First-principles data

crystal  symmetry  case  theory  remark  result
amorphous InGaZnO_x (In/Ga/Zn molar ratio 4/2/3)  -  metal atom (of those within 4 Å) whose 1s level changes most at an O vacancy (charge +2)  HSE06 on r2SCAN geometries  such values missed their lab check, which had only other elements; a learned potential made the glass; some sites include a lasting rearrangement of the glass  mean abs(C_Q) of ¹¹⁵In over 11 sites where the atom is In 260 MHz; magnitude of the ¹¹⁵In NQCC C_Q, lowest of 11 In-occupied sites 181 MHz; upper end of the range of ¹¹⁵In C_Q magnitudes at 11 indium sites 385 MHz; spread (1 s.d.) in the absolute value of the nuclear quadrupole coupling constant C_Q of ¹¹⁵In among 11 sites where the atom is indium 60 MHz; average magnitude of C_Q = e²qQ/h for ¹¹⁵In over the 4 sites with In–O coordination number 4 240 MHz; average magnitude of C_Q = e²qQ/h for ¹¹⁵In over the 7 sites with In–O coordination number 5 271 MHz
clean (0001) surface of ruthenium  -  band of the rock of CH3 bonded to In (the lower in wavenumber of 2 such; 3 modes per cell) at the reacting site after the step InMe3 → InMe2* + Me*, cell covering 1.0 square nanometres  rev-vdW-DF2  such values missed their lab check in r2SCAN+rVV10; the product may have lower forms  ω_harm (intensity-weighted mean) 649 cm^-1
In-Zn-O in the amorphous phase (In:Zn at. ratio 2:1)  -  In atom (with a share of the trapped electrons; neighbours O at 2.14, 2.16 and 2.16 Å; H at 2.01 Å; nearest metal Zn at 2.76 Å; 1.71 Å from the defect) at an O vacancy holding one H (charge -1; as H on metal; the missing O was bonded to 4 In; nearest metals In at 1.7 Å, In at 2.4 Å, In at 2.5 Å, In at 2.5 Å and Zn at 2.8 Å)  r²SCAN  such values missed their lab check, which had only other elements; a learned potential made the glass; it may ionize in a larger cell; metals trap two of the electrons, and in HSE06 such forms are almost never as stable as charge +1; includes a lasting rearrangement of the glass; the sign means little, as η is near 1  QCC C_Q for In-115 -189 MHz; η (EFG) 0.98
SiH2Cl2* → SiHCl2* + H* step on Si-terminated CoSi2(111) at a 1,4-diisopropyl-1,4-diazabutadiene (iPr-dad) precoverage of 0.7 nm⁻²  -  1.49 nm² cell, iPr-dad: 1,4-diisopropyl-1,4-diazabutadiene  rev-vdW-DF2  the saddle is mainly another motion than the bond's breaking  transition-state Si–H bond length for the bond being broken 1.53 Å; abs(ν_imag) at the TS, rigid slab 61 cm^-1; net Bader charge of the adsorbate at the transition state -0.08 e; zero-point energy correction to the forward activation energy -0.04 eV
Ge(111) surface with each top-layer Ge bonded to one Cl, after 1.6 O/nm² are adsorbed  -  reaction O(g) → O(surface), simulation cell with a 1.25 nm² cross-section parallel to the surface  r2SCAN+rVV10  this method missed its lab check on metals; a rebuilt layer, which a real surface needn't reach  mean ΔE_rxn from zero up to this coverage -4.72 eV
decomposition of adsorbed SiHCl3 to adsorbed SiCl3 and adsorbed H on silicon-terminated NbSi2(10-12) with 13.7 preadsorbed silicon atoms per square nanometer  -  1.53 nm² of surface per periodic cell  harmonic transition-state theory on r2SCAN+rVV10//rev-vdW-DF2  the same calculation in rev-vdW-DF2 missed its lab check on clean surfaces' barriers; the layer has a lower arrangement that the search missed; the surface itself rearranges; may be too fast, as any rise to the separated fragments isn't counted  log10(k_f/s⁻¹) at 200 °C 5.3; log10(k_f/s⁻¹) at 300 °C 6.5; log10(k_f/s⁻¹) at 400 °C 7.4; log10 of the reactive sticking coefficient at 300 °C -5.6
amorphous InGaZnO_x (In/Ga/Zn molar ratio 5/1/6)  -  O atom (bonded to 4 In at 2.13 to 2.38 Å), no defects, quench #6  r²SCAN  such values missed their lab check; a learned potential made the glass  ¹⁷O quadrupole coupling C_Q (eQV_zz/h) -2.36 MHz; η (EFG) 0.17
W in place of one Ni atom 4.3 Å below the Al-terminated NiAl(100) surface  -  -  RPBE on rescaled rev-vdW-DF2 geometries  the same calculation in rev-vdW-DF2 missed its lab check on pure metals; the clean slab may be magnetic  formation energy of substitutional W on the Ni site, referenced to solid W and ferromagnetic solid Ni 2.49 eV
hafnium zirconium oxide HfZrO4  Pc, #7  Cr atom occupying a Hf lattice site, spin magnetic moments of 1 and 2 μB in charge states +1 and 0, respectively  r²SCAN  such barriers missed their lab check, and real ones can be far lower  classical electron-capture energy barrier from the crossing of the configuration-coordinate curves, initial charge +1 1.58 eV
zircon-type HfO4Si  -  pair made of a B atom occupying a Si lattice site and a Si-on-Hf antisite defect, charge -2, Cs symmetry, local vibrational mode: the highest of 3, in a phonon gap  r²SCAN  its lab check passed, but had no case like this  change in harmonic wavenumber when the defect's boron-11 atom is replaced by boron-10 13.3 cm^-1
the reaction MoN(PF3)2* → MoN(PF3)* + PF3* on Mo/N-terminated β-Mo2N(001)  -  -  r2SCAN+rVV10//rev-vdW-DF2  this method puts whole depositions too far uphill; a ligand is bound by another atom than usual  reaction energy with each species adsorbed separately 0.04 eV
gas-phase DI process e⁻ + Co(O2CH)2 → 2e⁻ + Co(O2CH)⁺ + O2CH  -  -  CCSD(T)//ωB97X-D3(BJ)  not checked against measurements  minimum energy thermochemically required for the reaction at 0 K 12.74 eV
near-interface Ga dangling bond with three N back-bonds at SiO2 on both polar faces of Al0.25Ga0.75N  -  0.6 Å into the Al0.25Ga0.75N from interface 1, the metal face, (0001), of Al0.25Ga0.75N against SiO2, total charge 0, reaction: among the atoms of Ga• + H2S, a step that breaks Ga-O and S-H and forms Al-S, Ga-O and O-H  r2SCAN + transition-state theory with a kT/h prefactor  one path at one site in one model; a more direct path may be much lower; not checked against measurements  log10 of the forward rate constant (s⁻¹) from the ZPE-corrected barrier at 125 °C 1.2; log10 of the forward rate constant (s⁻¹) from the ZPE-corrected barrier at 400 °C 6.2; decadic logarithm of the ZPVE-corrected rate constant of the reverse reaction in s⁻¹ at 125 °C 0.1; decadic logarithm of the ZPVE-corrected rate constant of the reverse reaction in s⁻¹ at 400 °C 5.6
gas-phase ligand-exchange reaction Ga(C2H5)F2 + Zn(C2H5)2 → Ga(C2H5)2F + Zn(C2H5)F  -  -  ωB97M-V//ωB97X-D3(BJ)  not checked against measurements  Δ_rH(298 K) -13.3 kJ mol⁻¹; Gibbs free energy of reaction at 100 °C and 1 bar -9.5 kJ mol⁻¹; Gibbs free energy of reaction at 200 °C and 1 bar -8.5 kJ mol⁻¹; Gibbs free energy of reaction at 300 °C and 1 bar -7.6 kJ mol⁻¹; Gibbs free energy of reaction at 400 °C and 1 bar -6.6 kJ mol⁻¹
hydroxylated α-Al2O3(0001) surface with 15.3 bridging OH groups per nm²  -  band of the bend of CH bonded to two C and Ru (the 6th highest in wavenumber of 7 such; one mode per cell) at the reacting site after the step Ru(chd)(CO)3 → Ru(chd)(CO)2* + CO (chd = 1,3-cyclohexadiene), cell covering 1.4 square nanometres  GGA-PBEsol  not checked against measurements; the product may have lower forms  IR intensity per cell with the field normal to the surface 1.2 km/mol
bare Si(111), with adatoms and rest atoms (2×2)  -  C atom (in C2H6Ga; bonded to 3 H and Ga; one of 2 alike) of reacted GaMe3 (split into C2H6Ga (on Si) and CH3 (on Si)), coverage 0.65 per nm²  r2SCAN+rVV10  the real surface's full reconstruction is left out; other products may be lower  interatomic distance between bonded C and H atoms 1.09 Å; interatomic distance between bonded C and Ga atoms 1.96 Å; height above the topmost non-hydrogen atom of the adsorbate-free surface 2.2 Å